First-principles data

| formula | symmetry | theory | remark | highest zone-center phonon frequency [cm⁻¹] |
|---|---|---|---|---|
| MgHgTe2 | P-4m2 | PBEsol | without LO-TO splitting | 249 |
| tetragonal Cs2GeCl5Br | I4mm | HSE06 | without LO-TO splitting | 306 |